Computed values

A thin (010)-oriented layer of RuCuO4 (~9 Å thick ({100} of the parent tetragonal lattice), outermost O replaced by N) was studied in DFT-LDA, where its N(E) within ~0.2 eV of E_F equals 0.330 states/eV per atom.
Within HISS, Sr3FeSn2O9 [P-3m1] is found to have a N(E) within ~0.4 eV of E_F of 0.073 states/eV per atom, a degree of spin polarisation around E_F of 100 % and a largest atomic spin magnetic moment of 3.820 Bohr magnetons.
Neutral antisite Sb on the As sublattice (Sb(As)) (site 3 of 4) in Ga2AlAs2Sb [Pm] (periodic cell with 24 atoms) was studied in PBE0, where its calculated widest DOS gap near the Fermi level E_F equals 1.683 eV and its calculated highest occupied to lowest unoccupied eigenvalue gap equals 1.683 eV.
A Sc-on-Al substitution (Sc(Al)) (6-fold site) in delta-Al3Ni2 [P-3m1] (1 out of 18) was studied in hybrid DFT (HSE06), where its N(E) within ~0.4 eV of E_F equals 0.235 states/eV per atom.
Co7Pt [Fm-3m] was studied in DFT (r2SCAN), where its net spin moment equals 1.7 Bohr magnetons per atom.
Within HISS, the (010) surface of ordered Sr0.2Ca0.8O [C2/m] (film 3.4 angstroms in thickness) is found to have a calculated E_g^dir of 3.940 eV.
ZrHgS2 [R-3m] was studied in GW (G0W0@r²SCAN), where its calculated band-gap energy equals 1.3 eV.
The (110) surface of Ta3TiVC5 [I4mm] (film 8.7 angstroms in thickness) was studied in PET-OMAD-S (machine-learned potential), where its surface energy γ equals 1.6 J m⁻².
Within DFT (r2SCAN), BaSrAu2As2 [I-4m2] is found to have a N(E) within ~0.4 eV of E_F of 0.181 states/eV per atom.
Within r²SCAN+SOC, a Ba-on-Ca substitution (Ba(Ca)) in CaZr2TeO8 [Cmmm] (1 out of 4) is found to have a calculated widest DOS gap near the Fermi level E_F of 2.693 eV and a calculated highest occupied to lowest unoccupied eigenvalue gap of 2.693 eV.
Within PET-OMat-S (machine-learned potential), HfPdNiAl [P-6m2] is found to have a modulus of rigidity (Hill average) of 57.51 GPa, a Hill Young's modulus E_H of 153.1 GPa, an elastic tensor component C11 of 230.6 GPa, an elastic tensor component C12 of 121.5 GPa, an elastic tensor component C13 of 99.60 GPa and an elastic tensor component C33 of 253.1 GPa.
Within hybrid DFT (HSE06), a neutral P monovacancy (V(P)) (site 6 of 6) in In3AlNP3 [Cm] (periodic cell with 48 atoms) is found to have a calculated highest occupied to lowest unoccupied eigenvalue gap of 0.000 eV.
Mg2Cd2Zn3O7 [R3m] was studied in hybrid DFT (HSE06), where its calculated widest DOS gap near the Fermi level E_F equals 1.768 eV and its calculated highest occupied to lowest unoccupied eigenvalue gap equals 1.768 eV.
The (010) surface of InGa4PAs4 [Imm2] (8.1 Å film) was studied in DFT (r2SCAN), where its surface energy γ equals 0.7 J m⁻².
Rb2KTcO4 [I-4] was studied in DFT (PBEsol), where its calculated band-gap energy equals 0.8 eV.
Within PBEsol+SOC, Er substituting for Sc in thortveitite-type Sc2Ge2O7 [C2/m] (1 in 6) (remark: doubtful) is found to have a net μ_spin per cell of 2.853 Bohr magnetons, a largest atomic spin magnetic moment of 2.734 Bohr magnetons and a maximum absolute site-resolved orbital moment m_orb of 3.138 Bohr magnetons.
Within DFT (r2SCAN), Cu4Bi4Hf2O8Se3S [Amm2] is found to have an enthalpy of formation of -1.6 eV/atom.
Within r²SCAN+D4, a sheet of SbAsTe3 [C2/m] (1 layer) is found to have an ionization potential (IP) of 4.8 eV.
strontium orthogermanate (Sr2GeO4) [P21/c] was studied in DFT (r2SCAN), where its average volume per atom equals 15 Å^3/atom.
Within WC, a neutral I vacancy (site 2 of 3) in Na4AgI5 [R-3m] (30-atom cell) (remark: doubtful: the moment doesn't fit the electron count, so bands are partly filled on this k-mesh) is found to have a net μ_spin per cell of 0.875 Bohr magnetons and a largest atomic spin magnetic moment of 0.108 Bohr magnetons.
Within SG4, the (001) surface of CaZnAs [C2/m] (film 12.7 angstroms in thickness) (remark: doubtful: it includes the strain energy of another functional's geometry) is found to have a surface energy γ of 0.5 J m⁻².
A neutral Sn monovacancy (V(Sn)) in Zr4AuSnC2 [P-6m2] (periodic cell with 32 atoms) was studied in r²SCAN+SOC, where its N(E) within ~0.4 eV of E_F equals 0.603 states/eV per atom.
Within hybrid DFT (HSE06), the (10-10) surface of Mg3Y3Cu2Ga [P-62m] (film 12.9 angstroms in thickness) (remark: doubtful: it includes the strain energy of another functional's geometry) is found to have a surface energy γ of 1.2 J m⁻².
A Se-on-S substitution (Se(S)) (site 2 of 3) in a sheet of ordered WS1.5Te0.5 (8.33% Se doping) was studied in DFT (r2SCAN) (remark: doubtful), where its EA equals 4.4 eV.